Simulation summary

In the lab, SiC (cubic, beta, F-43m) shows a formation enthalpy of -65.3 kJ/mol, or -0.338 eV/atom (298.15 K).
Q: What does PET-OMat-S (machine-learned potential) give for rock-salt carborundum?
A: The energy of formation is 0.49 eV per atom.

Measurements on YSi (Cmcm) find a formation enthalpy of -135 kJ/mol (298 K).
Q: What does GGA-PBE give for CrB-type yttrium monosilicide (remark: doubtful: it includes the strain energy of another functional's geometry)?
A: The energy of formation is -0.86 eV per atom.

Q: What does LDA give for CdHg2Zn5S8 (Pm)?
A: The energy of formation is -0.68 eV per atom.

Task: estimate the PBEsol+D3(BJ) result for magnesium tin oxide (MgSn5O6) (Cm) (remark: doubtful: it includes the strain energy of another functional's geometry).
Answer: energy of formation -1.55 eV per atom

Q: What does PET-OMat-S+D3(BJ) (machine-learned potential) give for Ga2B3N4P (Imm2)?
A: The energy of formation is -0.50 eV per atom.

Q: What does r2SCAN+SOC give for cadmium magnesium selenide (CdMgSe2) (P3m1) (remark: doubtful: it includes the strain energy of another functional's geometry)?
A: The energy of formation is -1.11 eV per atom.

Task: estimate the MACE-MPA-0 (machine-learned potential) result for rubidium rhodium gold carbide (Rb4RhAuC4) (P-3m1).
Answer: energy of formation 0.01 eV per atom

Task: estimate the MACE-MPA-0 (machine-learned potential) result for barium zirconium niobium oxide (Ba2ZrNbO6) (P4/mmm).
Answer: energy of formation -3.13 eV per atom

Q: What does GGA-PBEsol give for Re4S5Se3 (Pm) (remark: doubtful: it includes the strain energy of another functional's geometry)?
A: The energy of formation is -0.38 eV per atom.

Q: What does GGA-PBEsol give for intermetallic HfZrNi6 (P-6m2)?
A: The energy of formation is -0.52 eV per atom.

Q: What does GGA-PBE give for lanthanum silver oxide (LaAgO2) (R-3m)?
A: The energy of formation is -2.19 eV per atom.

Task: estimate the r²SCAN result for intermetallic Pt2Cu3Al5 (P4/mmm).
Answer: energy of formation -0.52 eV per atom

Task: estimate the rev-vdW-DF2 result for Cd2Zn2S3Se (P3m1).
Answer: energy of formation -0.75 eV per atom

Task: estimate the GGA-PBEsol result for KScTi2O6 (P4/mmm) (remark: doubtful: it includes the strain energy of another functional's geometry).
Answer: energy of formation -2.86 eV per atom

Q: What does SCAN give for HgMg3S3Se (P3m1) (remark: doubtful: it includes the strain energy of another functional's geometry)?
A: The energy of formation is -1.25 eV per atom.

Task: estimate the MACE-MPA-0+D3(BJ) (machine-learned potential) result for Cd5Zn3Se8 (Cm).
Answer: energy of formation -0.61 eV per atom

Task: estimate the PBE+D3(BJ) result for vanadium tin telluride (VSnTe4) (P-3m1).
Answer: energy of formation -0.15 eV per atom

Task: estimate the PBE+D3(BJ) result for Sn2Mo2S7Se (Pm).
Answer: energy of formation -0.43 eV per atom

Task: estimate the PET-OMat-S (machine-learned potential) result for orthorhombic magnesium germanium nitride (Pna2_1).
Answer: energy of formation -0.63 eV per atom

Q: What does r²SCAN give for CSiO4 (F222) (remark: doubtful: it includes the strain energy of another functional's geometry)?
A: The energy of formation is -1.88 eV per atom.

Q: What does r²SCAN give for magnesium silver phosphide (MgAgP) (P-62m) (remark: doubtful: it includes the strain energy of another functional's geometry)?
A: The energy of formation is -0.33 eV per atom.

Q: What does GGA-PBE give for lanthanum lutetium aluminum oxide (LaLuAl2O6) (Imm2)?
A: The energy of formation is -3.27 eV per atom.

Task: estimate the GGA-PBEsol result for Nb2CSi (R-3m) (remark: doubtful: it includes the strain energy of another functional's geometry).
Answer: energy of formation -0.48 eV per atom

Q: What does MACE-MPA-0 (machine-learned potential) give for scandium bismuth aluminum oxide (Sc2BiAl3O9) (Cmmm)?
A: The energy of formation is -2.72 eV per atom.